Simulation summary

compound	space group	method	result
K3Sb2	P4/mbm	r²SCAN	mass density 2.91 g/cm³; cohesive energy 2.04 eV/atom; DOS at the Fermi level 0.57 per eV per atom
LuOBr	R-3m	r²SCAN	mass density 7.28 g/cm³
Cr5O12	Pbcn	r²SCAN+U	mass density 3.12 g/cm³; energy relative to competing phases -7 meV atom⁻¹
CaNiGeH	P4/nmm	r²SCAN	mass density 4.67 g/cm³; energy relative to competing phases 30 meV atom⁻¹; cohesive energy 3.81 eV/atom; DOS at the Fermi level 0.32 per eV per atom